First-principles data

Compound & System & Functional & Remark & 2D elastic constant C11 of one layer [N/m] & 2D elastic constant C12 of one layer [N/m] \\
\hline
antiparallel-stacked SnSe2 bilayer (interlayer sliding, AbC AcB → AbC BaC) & under a vertical pressure of 8 GPa, sites lettered from the bottom, anions in capitals & LDA & not checked against measurements & 67.7 & 17.0 \\
parallel WS2 bilayer whose stacking order changes from AbA BcB to AbA CaC as one layer slides over the other & at +2% biaxial strain, sites lettered from the bottom, anions in capitals & LDA & not checked against measurements & 136.7 & 28.6 \\
parallel MoSe2 bilayer whose stacking order changes from AbA BcB to AbA CaC as one layer slides over the other & under a vertical pressure of 1 GPa, sites lettered from the bottom, anions in capitals & LDA & not checked against measurements & 124.4 & 26.0 \\
antiparallel-stacked ZrSe2 bilayer (interlayer sliding, AbC AcB → AbC BaC) & at +2% biaxial strain, sites lettered from the bottom, anions in capitals & LDA & not checked against measurements & 62.2 & 9.4 \\
bilayer of α-In2Se3-type In2S3 (fourfold side down) on α-In2Se3-type In2S3 (fourfold side up) sliding from AcBbA BcCaB to AcBbA CaAbC stacking & sites lettered from the bottom, anions in capitals & rev-vdW-DF2 & not checked against measurements & 78.2 & 28.0 \\
antiparallel-stacked PtS2 bilayer (interlayer sliding, AbC AcB → AbC BaC) & at -4% biaxial strain, sites lettered from the bottom, anions in capitals & LDA & not checked against measurements & 93.0 & 34.3 \\
a bilayer of α-In2Se3 (fourfold side down) on α-In2Se3 (fourfold side up) sliding from AcBbA BcCaB to AcBbA CaAbC stacking & at -2% biaxial strain, sites lettered from the bottom, anions in capitals & optB86b-vdW & not checked against measurements & 74.8 & 33.3 \\
antiparallel-stacked PtSe2 bilayer (interlayer sliding, AbC AcB → AbC BaC) & under a vertical pressure of 2 GPa, sites lettered from the bottom, anions in capitals & r²SCAN+rVV10 & not checked against measurements & 81.9 & 22.9 \\
a parallel bilayer of GaS sliding from AbbA BccB to AbbA CaaC stacking & sites lettered from the bottom, anions in capitals & LDA & not checked against measurements & 94.0 & 22.5 \\
parallel-stacked bilayer InSe switched from AbbA BccB to AbbA CaaC by interlayer sliding & at -1% biaxial strain, sites lettered from the bottom, anions in capitals & LDA & not checked against measurements & 61.5 & 18.7 \\
an antiparallel bilayer of HfSe2 sliding from AbC AcB to AbC BaC stacking & under a vertical pressure of 2 GPa, sites lettered from the bottom, anions in capitals & r²SCAN+rVV10 & not checked against measurements & 78.9 & 14.5 \\
parallel-stacked bilayer GaSe switched from AbbA BccB to AbbA CaaC by interlayer sliding & sites lettered from the bottom, anions in capitals & LDA & not checked against measurements & 80.8 & 19.1 \\